Computed values

We ran r²SCAN+rVV10 on interstitial P in Hg3BeTe4 (space group P-43m) and found that its E_bind (single P interstitial) is -2.14 eV, its volume change on inserting one P atom is 16.6 Å3 and its change in total cell magnetisation on addition of one phosphorus atom is 1 μB.

We ran r2SCAN on interstitial phosphorus in inverse spinel magnesium gallate (space group Imma, orthorhombic) (remark: may include the filling of a band, with the framework broken) and found that its E_bind (single P interstitial) is -6.13 eV.

When interstitial phosphorus in Fe6CoSi (space group P4/mmm, tetragonal) is calculated with r2SCAN, the E_bind (single P interstitial) is -2.60 eV, the volume change on inserting one P atom is 22.8 Å3 and the change in total cell magnetisation on addition of one phosphorus atom is -0.14 μB.

When interstitial P in Zr2Ti2GaC3 (space group P63/mmc) is calculated with r2SCAN (remark: with the framework broken), the E_bind (single P interstitial) is 0.69 eV.

When interstitial phosphorus in Fe8Pt (space group I4/mmm, tetragonal) is calculated with r2SCAN, the E_bind (single P interstitial) is -1.92 eV, the volume change on inserting one P atom is 18.1 Å3 and the change in total cell magnetisation on addition of one phosphorus atom is -0.37 μB.

When interstitial phosphorus in Sc6Sb5Te (space group C2/m, monoclinic) is calculated with r²SCAN+rVV10 (remark: with the framework broken), the E_bind (single P interstitial) is -1.98 eV.

We ran r2SCAN on interstitial phosphorus in Mn4Ni15Ga (space group P4/mmm, tetragonal) (remark: with the framework broken) and found that its E_bind (single P interstitial) is -0.15 eV.

When interstitial phosphorus in Y4C7 (space group P2_1/c, monoclinic) is calculated with r2SCAN (remark: with the framework broken), the E_bind (single P interstitial) is -1.66 eV.

We ran r2SCAN on interstitial phosphorus in Mo5B3 (space group I4/mcm, tetragonal) (remark: with one B atom pushed out of its site, with the framework broken) and found that its E_bind (single P interstitial) is -2.79 eV.

We ran r2SCAN on interstitial P in ErNi2Al3 (space group P6/mmm) (remark: 4f moments left out) and found that its E_bind (single P interstitial) is 0.40 eV, its volume change on inserting one P atom is 12.8 Å3 and its change in total cell magnetisation on addition of one phosphorus atom is 0.00 μB.

When interstitial phosphorus in PbTe3 (space group P4/mmm, tetragonal) is calculated with r²SCAN+rVV10, the E_bind (single P interstitial) is -1.19 eV, the volume change on inserting one P atom is 96.9 Å3 and the change in total cell magnetisation on addition of one phosphorus atom is 0.00 μB.

We ran r2SCAN on interstitial phosphorus in MnNi7 (space group Fm-3m, cubic) and found that its E_bind (single P interstitial) is -0.99 eV, its volume change on inserting one P atom is 18.4 Å3 and its change in total cell magnetisation on addition of one phosphorus atom is -0.63 μB.